Calculated properties

formula & system & theory & remark & result \\
\hline
a-HfO$_2$ (6.7 F/nm²) & C atom (bonded to 3 H and Ga, and to Hf of the surface) of intact adsorbed GaMe3, 0.84 nm⁻² coverage & r²SCAN+rVV10 & one small patch, and a learned potential made the glass; the surface is metastable, as it has a lower form & smallest bonded C–H distance 1.09 Å; longest C-H bond distance 1.10 Å; bonded C–Ga distance 2.04 Å; adsorbate–surface C–Hf bond length 2.73 Å; height relative to the topmost heavy atom of the surface before adsorption -1.2 Å \\
bare 4H-SiC(11-20) & C atom (in CH3; bonded to 3 H, and to Si of the surface) of reacted GaMe3 (split into C2H6Ga (on C) and CH3 (on Si)), coverage 0.93 per nm² & r²SCAN+rVV10 & other products may be lower & smallest bonded C–H distance 1.09 Å; longest C-H bond distance 1.10 Å; adsorbate–surface C–Si bond length 1.87 Å; height relative to the topmost heavy atom of the surface before adsorption 1.7 Å \\